First-principles data

At the DD-PBE0 on HSE06 geometries level, the La–vacancy complex (LaHf–VO) in monoclinic HfO2 in P21/c (charge -2, spin 1/2, on the O site with 3 Hf at a mean 2.08 Å, about C1 symmetry, nucleus: Hf with 7 O at 2.05 to 2.24 Å, 3.53 Å from the atom with the most spin) shows a spin-up minus spin-down electron count in the atom's Voronoi cell of 0.007 electrons. According to HSE06 hybrid DFT, Ti at an interstitial site (Ti_{i}) in β-Si3N4 (charge 0, spin 1, about Ci symmetry, nucleus: Si with 4 N at 1.74 to 1.76 Å, 2.71 Å from the atom with the most spin, mean of 2 alike) (remark: this charge is never the stable one) has a spin-up minus spin-down electron count in the atom's Voronoi cell of -0.017 electrons, a net s-electron spin within the atom's projector augmented-wave sphere of -0.003 electrons, an integrated p spin density inside the atomic PAW sphere of -0.006 electrons and a d-orbital spin population in the atom's PAW sphere of -0.003 electrons. According to DD-PBE0 on HSE06 geometries, Tc at an interstitial site (Tc_{i}) in Si (charge -1, spin 1, about Td symmetry, nucleus: Si with 4 Si at 2.31 to 2.38 Å and 1 Tc at 2.46 Å, 2.46 Å from the atom with the most spin, mean of 4 alike) (remark: sensitive to the k-mesh) has a spin-up minus spin-down electron count in the atom's Voronoi cell of 0.139 electrons. According to r2SCAN on HSE06 geometries, substitutional Co on the Si site (CoSi) in 4H-SiC (4H polytype, charge 0, spin 1/2, on the hexagonal site of Si, about Cs symmetry, nucleus: C with 3 Si at 1.85 Å and 1 Co at 1.96 Å, 1.96 Å from the atom with the most spin) (remark: may be spin-contaminated) has a spin-up minus spin-down electron count in the atom's Voronoi cell of 0.116 electrons. According to PBEsol on HSE06 geometries, the Ga–P complex (GaSi–PSi) in α-quartz SiO2 in P3221 (charge -1, spin 1/2, about C1 symmetry, nucleus: P with 4 O at 1.54 to 1.70 Å, part of the defect and with the most spin) (remark: this charge is never the stable one) has a spin-up minus spin-down electron count in the atom's Voronoi cell of 0.491 electrons.